{"compound": "Ag2Cu2TeO6", "space_group": "C2/m", "method": "r2SCAN meta-GGA", "remark": "not the ground state", "mean atomic volume [A^3/atom]": 13.7}